Calculated properties

At the DFT-r2SCAN level, CaPdAgSn in F-43m shows an electrons per atom (filled shells, Sn 5p) of 3.4 and a band centre from the Fermi level (filled shells, Sn 5p) of -2.63 eV.
According to DFT-r2SCAN, tetragonal PtPdTi₄ in No. 123 has an electrons per atom (filled shells, Ti 3d) of 2.9, a band centre from the Fermi level (filled shells, Ti 3d) of -1.67 eV, an electrons per atom (filled shells, Pd 4d) of 9.2, a band centre from the Fermi level (filled shells, Pd 4d) of -4.08 eV, an electrons per atom (filled shells, Pt 5d) of 8.9 and a band centre from the Fermi level (filled shells, Pt 5d) of -4.35 eV.